Relaxed structures from a DFT study of the aqueous oxidation of the Ge-Si bond of Ge(SiH3)(OH)2-SiH3 (a cluster model of SiGe) by H2O2 with HF; 3 further explicit waters, its parts already together, multistep oxidation

They can include metastable forms and fragments. Learned potentials proposed many of the starting structures.

The reactants' complex (1 F, 1 Ge, 17 H, 7 O and 2 Si atoms, singlet), relaxed in B3LYP-D4 in a continuum of water:
28
pbc="F F F"
O 0.513 -0.971 1.095
Ge -1.278 -0.579 0.781
O -1.336 1.225 1.073
Si -2.59 -1.534 2.556
Si -1.646 -1.015 -1.559
O 1.826 1.361 1.36
O 0.925 1.981 2.303
F -1.003 2.486 -1.27
O 1.348 2.331 -1.131
O 2.095 -1.794 -1.003
O 2.281 0.358 -2.66
H 0.656 -1.506 1.893
H -1.299 1.731 0.227
H -2.426 -3.007 2.555
H -4.009 -1.174 2.32
H -2.12 -0.963 3.843
H -1.728 -2.484 -1.743
H -0.524 -0.462 -2.35
H -2.927 -0.382 -1.952
H 1.547 2.019 -0.208
H 0.03 1.802 1.893
H 1.472 0.43 1.292
H 0.085 2.414 -1.232
H 1.686 1.604 -1.734
H 1.565 -1.532 -0.213
H 2.955 -2.073 -0.652
H 1.68 0.181 -3.4
H 2.222 -0.447 -2.083
